Formula & Case & Theory & Remark & N$_s$↑ − N$_s$↓ in the atom's PAW sphere [electrons] & p-electron spin moment of the atom within its PAW sphere [electrons] & d contribution to the atomic spin moment inside the PAW sphere [electrons] \\
\hline
amorphous InGaZnO4 & In atom (neighbours O at 2.08, 2.19, 2.21, 2.22 and 2.42 Å; nearest metal Zn at 2.95 Å; 2.14 Å from the defect) with the most spin in its sphere at an O vacancy (charge +1; the missing O was bonded to 1 In and 3 Zn; nearest metals Zn at 1.9 Å, Zn at 2.1 Å, In at 2.1 Å, Zn at 2.5 Å and Ga at 3.3 Å) & HSE06 on r²SCAN geometries & a learned potential made the glass; it may ionize in a larger cell; this form is never the stable one in HSE06 & 0.089 & 0.043 & 0.007 \\